Computed values

[transition-state theory on RPBE with r²SCAN+rVV10's prefactor] H adatom on Ru(0001) (remark: the same calculation in r2SCAN+rVV10 missed its lab check on barriers; only a scale, as the barrier is under 3 kT): hopping rate per path in the easiest direction at 250 °C = 8.5e+11 s⁻¹, hopping rate per path in the easiest direction at 400 °C = 1.7e+12 s⁻¹
[transition-state theory on r²SCAN+rVV10] single Cu atom adsorbed on Cu(111) (remark: this method missed its lab check on barriers; only a scale, as the barrier is under 3 kT): hopping rate per path in the easiest direction at 25 °C = 2.1e+11 s⁻¹, hopping rate per path in the easiest direction at 100 °C = 3.3e+11 s⁻¹, hopping rate per path in the easiest direction at 250 °C = 5.5e+11 s⁻¹, hopping rate per path in the easiest direction at 400 °C = 7.3e+11 s⁻¹
[transition-state theory on r²SCAN+rVV10] single W adatom on Ta(110) with 0.25 ML In substituted into the top layer (remark: not checked against measurements; a lower route may have been missed; probably depends on the cell's size; the added element's arrangement is assumed): hopping rate per path in the easiest direction at 25 °C = 3.4e-16 s⁻¹, hopping rate per path in the easiest direction at 100 °C = 1.4e-10 s⁻¹, hopping rate per path in the easiest direction at 250 °C = 0.00033 s⁻¹, hopping rate per path in the easiest direction at 400 °C = 1.2 s⁻¹
[transition-state theory on r²SCAN+rVV10 with RPBE's prefactor] a single Cu adatom on two layers of pseudomorphic Cu on Co(0001) (remark: not checked against measurements; the added element's arrangement is assumed; only a scale, as the barrier is under 3 kT): hopping rate per path in the easiest direction at 25 °C = 3.5e+11 s⁻¹, hopping rate per path in the easiest direction at 100 °C = 4.8e+11 s⁻¹, hopping rate per path in the easiest direction at 250 °C = 6.9e+11 s⁻¹, hopping rate per path in the easiest direction at 400 °C = 8.4e+11 s⁻¹
[transition-state theory on RPBE with r²SCAN+rVV10's prefactor] Cr adatom on bare TiN(100) (remark: the same calculation in r2SCAN+rVV10 missed its lab check on barriers; the program warned about an electronic state): hopping rate per path in the easiest direction at 25 °C = 4.2e+06 s⁻¹, hopping rate per path in the easiest direction at 100 °C = 6.1e+07 s⁻¹, hopping rate per path in the easiest direction at 250 °C = 1.3e+09 s⁻¹, hopping rate per path in the easiest direction at 400 °C = 7.2e+09 s⁻¹
[transition-state theory on RPBE with PBEsol's prefactor] single Ru adatom on W(110) with 0.25 ML Cr substituted into the top layer (remark: not checked against measurements; the slab's magnetism may be an artefact; the added element's arrangement is assumed): hopping rate per path in the easiest direction at 25 °C = 0.00039 s⁻¹, hopping rate per path in the easiest direction at 100 °C = 0.55 s⁻¹, hopping rate per path in the easiest direction at 250 °C = 2100 s⁻¹, hopping rate per path in the easiest direction at 400 °C = 210000 s⁻¹
[transition-state theory on rev-vdW-DF2 with r²SCAN+rVV10's prefactor] a single Cl adatom on bare NiSi(010), in the setting Pnma, whose b is the shortest axis (remark: the same calculation in r2SCAN+rVV10 missed its lab check on barriers; probably depends on the cell's size; the thin slab distorts; the surface is metastable, as it has a lower form): hopping rate per path in the easiest direction at 25 °C = 2.4e+06 s⁻¹, hopping rate per path in the easiest direction at 100 °C = 4.1e+07 s⁻¹, hopping rate per path in the easiest direction at 250 °C = 1e+09 s⁻¹, hopping rate per path in the easiest direction at 400 °C = 6.2e+09 s⁻¹
[transition-state theory on PBEsol] a single Rh adatom on Rh(111) with Ir in a quarter of its top layer (remark: not checked against measurements; the added element's arrangement is assumed): hopping rate per path in the easiest direction at 25 °C = 130000 s⁻¹, hopping rate per path in the easiest direction at 100 °C = 3.6e+06 s⁻¹, hopping rate per path in the easiest direction at 250 °C = 1.7e+08 s⁻¹, hopping rate per path in the easiest direction at 400 °C = 1.4e+09 s⁻¹
[transition-state theory on RPBE with rev-vdW-DF2's prefactor] a single Cl adatom on bare β-Mo2N(001) (remark: the same calculation in r2SCAN+rVV10 missed its lab check on barriers): hopping rate per path in the easiest direction at 25 °C = 8.6e+10 s⁻¹
[transition-state theory on PBEsol] a single F adatom on bare Si(100), with buckled dimers (p(2×2)) (remark: the same calculation in r2SCAN+rVV10 missed its lab check on barriers; the prefactor is assumed, and may be tenfold off): hopping rate per path in the easiest direction at 25 °C = 2.9e-11 s⁻¹, hopping rate per path in the easiest direction at 100 °C = 1.8e-06 s⁻¹, hopping rate per path in the easiest direction at 250 °C = 0.55 s⁻¹, hopping rate per path in the easiest direction at 400 °C = 650 s⁻¹
[transition-state theory on HSE06//r²SCAN+rVV10 with r²SCAN+rVV10's prefactor] single F atom adsorbed on monolayer WSe2 (remark: the same calculation in r2SCAN+rVV10 missed its lab check on barriers): hopping rate per path in the easiest direction at 25 °C = 970000 s⁻¹, hopping rate per path in the easiest direction at 100 °C = 2.1e+07 s⁻¹, hopping rate per path in the easiest direction at 250 °C = 7.2e+08 s⁻¹, hopping rate per path in the easiest direction at 400 °C = 5.1e+09 s⁻¹
[transition-state theory on HSE06//r²SCAN+rVV10 with r²SCAN+rVV10's prefactor] a single Ti adatom on bare AlN(10-10) (remark: the same calculation in r2SCAN+rVV10 missed its lab check on barriers; the adatom is metastable, as it's lower once it enters or rearranges the surface; the program warned about an electronic state; assumes that the spin changes freely along the path): hopping rate per path in the easiest direction at 25 °C = 34 s⁻¹, hopping rate per path in the easiest direction at 100 °C = 6700 s⁻¹, hopping rate per path in the easiest direction at 250 °C = 2.8e+06 s⁻¹, hopping rate per path in the easiest direction at 400 °C = 7.7e+07 s⁻¹
[transition-state theory on PBEsol] Cu adatom on Zr(0001) (remark: the same calculation in r2SCAN+rVV10 missed its lab check on barriers; only a scale, as the barrier is under 3 kT): hopping rate per path in the easiest direction at 25 °C = 2.8e+11 s⁻¹, hopping rate per path in the easiest direction at 100 °C = 4.1e+11 s⁻¹, hopping rate per path in the easiest direction at 250 °C = 6.3e+11 s⁻¹, hopping rate per path in the easiest direction at 400 °C = 8e+11 s⁻¹
[transition-state theory on PBEsol with r²SCAN+rVV10's prefactor] Au adatom on Ag(111) (remark: the same calculation in r2SCAN+rVV10 missed its lab check on barriers): hopping rate per path in the easiest direction at 25 °C = 3.7e+10 s⁻¹
[transition-state theory on r²SCAN+rVV10] isolated W adatom on one pseudomorphic W layer grown on Mo(110) (remark: not checked against measurements; the added element's arrangement is assumed): hopping rate per path in the easiest direction at 25 °C = 0.00030 s⁻¹, hopping rate per path in the easiest direction at 100 °C = 0.44 s⁻¹, hopping rate per path in the easiest direction at 250 °C = 1800 s⁻¹, hopping rate per path in the easiest direction at 400 °C = 170000 s⁻¹
[transition-state theory on PBEsol with r²SCAN+rVV10's prefactor] single iridium adatom on iridium (111) with gallium on a quarter of the top-layer lattice sites (remark: not checked against measurements; the added element's arrangement is assumed): hopping rate per path in the easiest direction at 25 °C = 1.5e+06 s⁻¹, hopping rate per path in the easiest direction at 100 °C = 2.8e+07 s⁻¹, hopping rate per path in the easiest direction at 250 °C = 7.9e+08 s⁻¹, hopping rate per path in the easiest direction at 400 °C = 5e+09 s⁻¹